First-principles data

| Formula | Space group | Functional | Calculated largest energy gap near the Fermi level [eV] | Calculated HOMO-LUMO gap [eV] |
|---|---|---|---|---|
| GeSiC2 | R3m | DFT (r2SCAN) | 1.770 | 1.770 |